Calculated properties

compound, space group, theory, result
K₂CdSe₂O₆, "R-3m, No. 166", "r²SCAN with independent particles and HSE06's gap, at 589 nm", birefringence Δn at 589 nm for a photon energy below the direct gap 0.155; refractive index at 589 nm (for photon energies below the direct gap) 1.80
SnOF₂, "C2/c, No. 15", "r²SCAN+rVV10 with independent particles and HSE06's gap, at 589 nm", birefringence Δn at 589 nm for a photon energy below the direct gap 0.134; refractive index at 589 nm (for photon energies below the direct gap) 1.69
boron trisulfide, "P-6c2, No. 188", "r²SCAN+rVV10 with independent particles and HSE06's gap, at 589 nm", birefringence Δn at 589 nm for a photon energy below the direct gap 0.751; refractive index at 589 nm (for photon energies below the direct gap) 2.31
SnCs₂O₂, "P2₁2₁2₁, No. 19", "r²SCAN+rVV10 with independent particles and HSE06's gap, at 589 nm", birefringence Δn at 589 nm for a photon energy below the direct gap 0.087; refractive index at 589 nm (for photon energies below the direct gap) 2.10
Ti₁₂Hg₇Sr₅O₃₆, "Immm, No. 71", "r²SCAN with independent particles and HSE06's gap, at 589 nm", birefringence Δn at 589 nm for a photon energy below the direct gap 0.082
Hg₆PF₉Te₄, "R3, No. 146", "r²SCAN with independent particles and HSE06's gap, at 589 nm", birefringence Δn at 589 nm for a photon energy below the direct gap 0.015; refractive index at 589 nm (for photon energies below the direct gap) 2.12
Ca₃AsCl₃, "I4₁32, No. 214", "r²SCAN with independent particles and HSE06's gap, at 589 nm", birefringence Δn at 589 nm for a photon energy below the direct gap 0.000
W₄P₄Se₅S₆, "P3, No. 143", "r²SCAN+rVV10 with independent particles and HSE06's gap, at 589 nm", birefringence Δn at 589 nm for a photon energy below the direct gap 0.696; refractive index at 589 nm (for photon energies below the direct gap) 3.33
Nb₂Cu₃Li₃S₈, "I2₁3, No. 199", "r²SCAN with independent particles and HSE06's gap, at 589 nm", birefringence Δn at 589 nm for a photon energy below the direct gap 0.000
Ca₂P₂Se₆, "P2₁/c, No. 14", "r²SCAN with independent particles and HSE06's gap, at 589 nm", birefringence Δn at 589 nm for a photon energy below the direct gap 0.094; refractive index at 589 nm (for photon energies below the direct gap) 2.67
HgBaS₂, "R-3m, No. 166", "r²SCAN+rVV10 with independent particles and HSE06's gap, at 589 nm", birefringence Δn at 589 nm for a photon energy below the direct gap 0.506; refractive index at 589 nm (for photon energies below the direct gap) 2.06
Ba3Ge2O4Te3, R3m, "r²SCAN with independent particles and HSE06's gap, at 589 nm", birefringence Δn at 589 nm for a photon energy below the direct gap 0.365; refractive index at 589 nm (for photon energies below the direct gap) 2.32